DFT results

transition-state theory on rev-vdW-DF2//r2SCAN+rVV10 run on bare TiN(100), reaction [C6H5S]* + Mo(CO)6 → [C6H5S]Mo(CO)5* + CO at a full inhibitor layer of benzenethiol (bound by PhSH → C6H5S* + ½ H2; 2.8 per nm²), 1.78 nm² cell, gas at 10 Pa (remark: not checked against measurements; an unconfirmed saddle; with estimated vibrations) finished: log10(k_−1/s⁻¹) for the reverse step at 250 °C = 6.7, log10 of the fraction of impinging molecules that react at 250 °C = -14.0
transition-state theory on r2SCAN+rVV10 run on clean distorted cubic-phase TaN(100), reaction Hf(NMe2)4 → C8H23HfN4* + H* (by C-H scission, on the surface's metal atoms; Hf(NMe2)4 = tetrakis(dimethylamido)hafnium) at a full inhibitor layer of aniline (bound by aniline → C6H6N* + ½ H2; 3.9 per nm²), less one molecule per cell,, 1.54 nm² cell, gas at 10 Pa (remark: not checked against measurements; from a constrained structure, not a true saddle; its electronic state is in doubt; the ideal slab's distortion is peculiar to this cell; with estimated vibrations) finished: log10(k_−1/s⁻¹) for the reverse step at 250 °C = -6.9, log10 of the fraction of impinging molecules that react at 250 °C = -12.3
transition-state theory on r2SCAN+rVV10 run on clean Co(0001) surface, reaction Ru(PhEt)(Et-chd) → Ru(PhEt)* + Et-chd* (Ru(PhEt)(Et-chd) = (1-ethyl-1,4-cyclohexadiene)(ethylbenzene)ruthenium), 1.47 nm² cell, gas at 10 Pa (remark: this method missed its lab check on sticking probabilities; from a constrained structure, not a true saddle; with estimated vibrations) finished: log10(k_−1/s⁻¹) for the reverse step at 250 °C = -7.7, log10 of the fraction of impinging molecules that react at 250 °C = 0.0
transition-state theory on r2SCAN+rVV10 run on bare Si-Co-Si-terminated CoSi2(111) surface, reaction Ru(tmm)(CO)3 → Ru(tmm)(CO)2* + CO* (with further changes of bonds; Ru(tmm)(CO)3 = tricarbonyl(trimethylenemethane)ruthenium), 1.10 nm² cell, gas at 10 Pa (remark: this method missed its lab check on sticking probabilities; a higher saddle may lie on the way; a lower path may exist; a lower, reacted state exists; other bonds change too) finished: log10(k_−1/s⁻¹) for the reverse step at 250 °C = 1.8